Ag1 Au6 Nb1 (C2/m, #12) (-2.4% uniaxial strain parallel to [001]) was studied in r²SCAN, where its d$_{max}$ from Ag to its first coordination shell equals 2.956 Å and its mean ε$_{trans}$ equals 1.047 %.